First-principles data

We ran detailed balance with unit sticking on optB88-vdW//rev-vdW-DF2 on Al(CH3CH(CH2)CH3)2(dmap) adsorbed on Al/Cu-terminated η2-CuAl(001) (axes b < c < a) (dmap: 1-dimethylamino-2-propoxide) (remark: the same calculation in rev-vdW-DF2 missed its lab check on binding energies) and found that its log10 of the desorption rate constant in s⁻¹ (200 °C) is -6.4, its log10 of the desorption rate constant in s⁻¹ (300 °C) is -1.9 and its log10 of the desorption rate constant in s⁻¹ (400 °C) is 1.3.
We ran r²SCAN on one N atom captured by the Mo monovacancy in CMo₂ [Pbcn, No. 60] (5-fold Mo-coordinated N, matrix C moved away from the lattice positions) (remark: not checked against measurements; the lowest interstitial has a host atom off its site, which may take a high barrier to reach; in the undisturbed crystal it would dissolve less, bind to vacancies more strongly and perhaps move faster) and found that its binding energy of interstitial N to the vacancy (positive if they attract, without zero-point energy) is 1.01 eV and its binding energy of interstitial N to the vacancy (positive if they attract, with zero-point energy) is 1.01 eV.
When interstitially incorporated O close to where the HfO₂/SiO₂ stack meets a strained Si₀.₇₅Ge₀.₂₅(001) layer pseudomorphic to Si (0.0 Å into the Si0.75Ge0.25 from interface 1, the upper (001) face of Si0.75Ge0.25 against SiO2, bonded to 2 Si at charge 0, bonded to 2 Si at charge -2, Fermi level at the VBM of Si0.75Ge0.25, against O2 molecules) is calculated with HSE06 (remark: one site in one model; the defect moves or rebonds away from this site; not converged with the cell's size; not checked against measurements), the formation energy (charge 0) is -3.87 eV.
When Co replacing Si in zinc-blende Si₀.₅Ge₀.₅ (an ordered alloy, charge 0, spin 1/2, about C3v symmetry, nucleus: Ge with 3 Si at 2.39 to 2.41 Å and 1 Co at 2.40 Å, 2.4 Å from the atom with the most spin, mean of 3 alike) is calculated with HSE06 (remark: may be spin-contaminated; the isotropic part lacks core polarization), the isotropic ⁷³Ge hyperfine coupling a is 24.1 MHz and the axial ⁷³Ge hyperfine coupling b (A∥ = a + 2b) is 10.2 MHz.
We ran RPBE on the P atom occupying an interfacial Si site in the CoSi₂(111)/3C-SiC(111) coincidence structure (both slabs Si-terminated) (area per solute 1.10 nm², supercell with 9:13 surface cells, rotation angle 13.9°, in-plane strains in SiC of 1.5% and 1.5%) (remark: the same calculation in r2SCAN missed its lab check; an idealized interface, with no sites tried inside the SiC) and found that its Rice-Wang change in the work of separation per solute atom (negative if embrittling) (solute on the CoSi2 fracture surface) is -0.27 eV.
When SiF₃–OSi(OH)₃ + H2O (aqueous Si–O cleavage, SiO₂ cluster model) (associative pathway in pure water, 2 extra explicit H2O) is calculated with PBE0-D3(BJ)/SMD//B3LYP-D4 (remark: this method missed its lab check), the Gibbs energy of the reactant complex relative to the separated reactants (25 °C) is 8.1 kJ/mol, the Gibbs energy of the first transition state relative to the separated reactants (Si-O forms, 25 °C) is 20.4 kJ/mol, the Gibbs energy of the first intermediate relative to the separated reactants (adduct, 25 °C) is 2.7 kJ/mol, the Gibbs energy of the second transition state relative to the separated reactants (H transfer, 25 °C) is 8.0 kJ/mol, the Gibbs energy of the second intermediate relative to the separated reactants (adduct, 25 °C) is 6.6 kJ/mol and the Gibbs energy of the third transition state relative to the separated reactants (H transfer, 25 °C) is 25.6 kJ/mol.
When a surface Zr atom (bonded to 6 O, and to Cl of the adsorbate; 1.6 Å below the adsorbate-free surface's top heavy atom; one of 2 alike) beside intact adsorbed Cl2 on hydroxyl-covered monoclinic ZrO₂(1̄11) with a bridging OH density of 4.5 × 10¹⁴ cm⁻² (adsorption density 0.75 nm⁻²) is calculated with r²SCAN+rVV10 (remark: at best metastable, as a reacted form is lower; a bond of the surface opens), the shortest bond length Zr-O is 2.03 Å, the longest bond length Zr-O is 2.33 Å and the bond length Zr-Cl (to the adsorbate) is 2.90 Å.
We ran HSE06 on a silicon dangling bond back-bonded to three silicon atoms near the interface of SiO₂ with Si(001) (0.7 Å into the Si from interface 2, total charge +1, reaction: Si-H → bare Si + H in a nearby bond) (remark: one path at one site in one model; the products have a lower arrangement; this method missed its lab check) and found that its reverse barrier is 0.36 eV.
We ran r²SCAN on a Zn atom (neighbours O at 1.93, 2.04 and 2.11 Å; H at 1.70 Å; nearest metal Zn at 2.73 Å; 1.7 Å from the defect) at an O vacancy holding one H (charge +1; as H on metal; the missing O was bonded to 1 In and 2 Zn; nearest metals Zn at 1.9 Å, In at 1.9 Å, Zn at 2.4 Å, In at 3.4 Å and In at 3.5 Å) in amorphous In-Zn oxide (In:Zn = 2:1) (remark: such values missed their lab check; a learned potential made the glass) and found that its quadrupole coupling C_Q of ⁶⁷Zn is 19.7 MHz and its field-gradient asymmetry η is 0.62.
We ran rev-vdW-DF2 on N(CH₃)₂-precovered Mo(110) (4.5 N(CH₃)₂ per nm²) with adsorbed N₂H₄ (slab cell with a surface area of 1.12 nm²) (remark: the layer rearranges into a higher form than its reference, and a lower one may exist) and found that its net Bader charge on the adsorbate is -0.01 e, its work function change on adsorption is -0.19 eV and its highest harmonic wavenumber of the adsorbate is 3370 cm-1.
When the gas-phase dissociative electron attachment e⁻ + WOCl4(thf) → WOCl4⁻ + THF (thf: tetrahydrofuran) is calculated with ωB97M-V//ωB97X-D3(BJ) (remark: not checked against measurements), the thermochemical threshold energy at 0 K is -2.92 eV.
We ran r²SCAN on a Si dangling bond (backed by three C) near the interface of SiO2 on the polar faces of 4H-SiC (0.8 Å into the 4H-SiC from interface 1, the Si face, (0001), of 4H-SiC against SiO2, total charge 0, reaction: Si• + H2S → Si-SH + H) (remark: one path at one site in one model; the end is hardly a minimum; not checked against measurements) and found that its energy of the final state relative to the neutral dangling bond alone and H2S in the gas is 2.20 eV.